r2SCAN+rVV10 gives 4H polytype SiC(11-20), adsorbed I coverage 1.9 nm⁻² on the initially clean surface (cell area 1.07 nm²) (remark: from a provisional projection) a back-bond strength as mean ICOHP before modification, Si–C bonds that stay intact at surface Si bonding to 1 added I of -8.46 eV and a mean ICOHP of remaining silicon–carbon back bonds after the modification at surface Si attached to 1 added I of -7.19 eV.